{"formula": "TaNb8", "sg": "I4/mmm", "case": "(100) surface, 9.8 Å film", "xc": "HSE", "theoretical band gap [eV]": 0.00}
{"formula": "MgHf4InN2", "sg": "#187", "xc": "PET-OMat-S (machine-learned potential)", "mean atomic volume [Å³/atom]": 17.2}
{"formula": "KNaGdTaO5 (100) surface", "sg": "#129", "case": "film 11.3 angstroms in thickness", "xc": "HSE", "magnetic moment [μB/atom]": 0.78}
{"formula": "Ta4In", "sg": "#12", "xc": "r²SCAN+SOC", "N(E) within ~0.2 eV of E_F [states/eV per atom]": 0.880}
{"formula": "dinickel silicide (Ni2Si)", "sg": "#59", "case": "neutral vacancy on the Ni sublattice (V_Ni) (12-fold site), 36-atom simulation cell, Si-rich chemical potentials", "xc": "PET-OMAD-S (machine-learned potential)", "formation energy [eV]": 0.30}
{"formula": "K6H4ClF", "sg": "C2/m", "xc": "HSE", "volumetric mass density [g cm⁻³]": 1.697, "average distance from each atom to its closest neighbor [Å]": 2.816, "lattice parameter along the a axis [Å]": 21.08, "b-axis length [Å]": 4.065, "unit cell dimension c [Å]": 7.106, "lattice angle β of the conventional cell [deg]": 109.5}
{"formula": "Ca2Au3Sn2", "sg": "#12", "case": "neutral vacancy on the Sn sublattice (V_Sn) (11-fold site), 42-atom cell, μ_i = μ_i(pure element)", "xc": "r²SCAN+rVV10", "formation energy [eV]": 2.47}
{"formula": "ZrCo4Au", "sg": "#216", "case": "Ir atom occupying a Co lattice site (Ir_Co), 1 out of 16", "xc": "HSE", "substitutional energy [eV]": -0.77}
{"formula": "Ba5Pd2Bi", "sg": "Fmmm", "xc": "GGA-PBEsol", "N(E) within ~0.4 eV of E_F [states/eV per atom]": 0.828}
{"formula": "Rb4HfTe4", "sg": "#121", "case": "P atom occupying a Te lattice site (P_Te), 1 out of 16", "xc": "GGA-PBEsol", "total magnetic moment per cell [μB]": 1, "maximum site-projected spin moment [μB]": 0.359}
{"formula": "Hf3InP", "sg": "#63", "xc": "r²SCAN", "volumetric mass density [g cm⁻³]": 10.92, "average distance from each atom to its closest neighbor [Å]": 2.590, "lattice parameter along the a axis [Å]": 3.590, "b-axis length [Å]": 11.86, "unit cell dimension c [Å]": 9.735, "mean bond length at the In site for 8-fold coordination [Å]": 3.032}
{"formula": "Zr2AlC", "sg": "R-3m", "case": "neutral Zr-on-Al antisite, 28-atom cell", "xc": "r²SCAN", "mean outward displacement of first-shell atoms from the defect site [Å]": -0.081, "maximum host-atom displacement Δr_max [Å]": 0.210}
{"formula": "Mg3Zn3S4Te2", "sg": "P3m1", "case": "Se substituting for S (site 2 of 4), 1 in 12", "xc": "GGA-PBEsol", "theoretical gap between the highest occupied and lowest unoccupied levels [eV]": 0.131}
{"formula": "Na2CuAs", "sg": "#63", "case": "neutral vacancy on the Na sublattice (V_Na), 32-atom cell, μ_i = μ_i(pure element)", "xc": "PET-OMat-S (machine-learned potential)", "formation energy [eV]": 1.09}
{"formula": "CoGa2 (001) surface", "sg": "#63", "case": "film 22.4 angstroms in thickness", "xc": "r²SCAN+rVV10", "work function [eV]": 4.36}
{"formula": "tungstia (WO3)", "sg": "#129", "xc": "r²SCAN", "lattice parameter along the a axis [Å]": 5.327, "expt.": "a = 5.25, c = 3.915 Å (α (tetragonal), phase stable 720 to 900 C)"}
{"formula": "SnSi4Ge5", "sg": "#160", "case": "neutral interstitial Li atom (Li_i), calculated in a cell of 30 atoms", "xc": "vdW-DF3-opt2", "remark": "doubtful", "N(E) within ~0.4 eV of E_F [states/eV per atom]": 0.204}
{"formula": "YZr4N4", "sg": "#87", "case": "O atom occupying a N lattice site (O_N), 1 out of 16", "xc": "r²SCAN+D3(BJ)", "remark": "doubtful: it includes the strain energy of another functional's geometry", "substitutional energy [eV]": -1.49}
{"formula": "La2NiZn3", "sg": "Pmm2", "case": "Cd substituting for Zn (next to 1 Ni and 2 Zn), 1 in 12", "xc": "r²SCAN", "N(E) within ~0.4 eV of E_F [states/eV per atom]": 0.779}
{"formula": "RbKPt2O4", "sg": "Amm2", "case": "(010) surface, 11.8 Å film", "xc": "GGA-PBEsol", "N(E) within ~0.2 eV of E_F [states/eV per atom]": 0.529}
{"formula": "BaAg2Bi2", "sg": "P21/m", "xc": "SCAN+rVV10", "remark": "doubtful: it includes the strain energy of another functional's geometry", "formation enthalpy [eV per atom]": -0.49}
{"formula": "FrRbO4", "sg": "#12", "xc": "MN15-L", "N(E) within ~0.4 eV of E_F [states/eV per atom]": 1.327}
{"formula": "dimagnesium silicide (Mg2Si)", "sg": "#62", "case": "(010) facet, film 10.4 angstroms in thickness", "xc": "LDA", "work function [eV]": 4.14}
{"formula": "cristobalite-type germanium(IV) oxide (001) surface", "sg": "#92", "case": "film 5.4 angstroms in thickness", "xc": "GGA-PBEsol", "theoretical band gap [eV]": 2.20, "expt.": "bulk GeO2 (rutile, P42/mnm): band gap 4.6 eV"}